DFT results

| Compound | Case | Functional | Remark | Infrared intensity I⊥ (per cell, field perpendicular to the surface plane) [km/mol] |
|---|---|---|---|---|
| bare Si(100), with buckled dimers (p(2×2)) | band of the Si-Si stretch of Si bonded to three C and Si (mixed with the motion of the slab's own bonds; one mode per cell) at the reacting site after the step SiMe3Cl → SiMe3* + Cl*, 1.2 nm² cell | rev-vdW-DF2 | not checked against measurements; the product may have lower forms | 0.5 |